Calculated properties

Compound & Space group & Functional & Remark & ΔE_mix vs. I4/mcm CsHF2 and I4/mcm KHF2 [meV atom⁻¹] \\
\hline
CsKH2F4 & I422 & GGA-PBE & doubtful: it includes the strain energy of another functional's geometry & 18.90 \\